Calculated properties

Formula & Space group & Method & ΔE_f [eV per atom] \\
\hline
SrPt₃P & P4mm & DFT-r2SCAN & -0.93 \\
LaNiIrGa₂ & I4̄m2 & DFT-r2SCAN & -0.67 \\
Ru₄Ga₃Sn & P4/mmm & DFT-r2SCAN & -0.25 \\
Sc₆MnGa₅ & Immm & DFT-r2SCAN & -0.55 \\
Ta(O2)F5 & Imm2 & r2SCAN+rVV10 & -2.55 \\
platinum diselenide (PtSe₂) & Pbca & r2SCAN+rVV10 & -0.31 \\
C₁₇H₁₁FN₄O₃S₂ & P1̄ & r2SCAN+rVV10 & -0.08 \\
RbIF₂ & R3̄m & DFT-r2SCAN & -1.99 \\
Sr₄Ca₃Pt₂ & C2/m & DFT-r2SCAN & -0.49 \\
BaGdAgSe3 & Cmcm & r2SCAN+rVV10 & -1.80 \\
Sc₃VRu₄ & R3̄m & DFT-r2SCAN & -0.55 \\
CsPt2B2 & C2/m & DFT-r2SCAN & -0.43 \\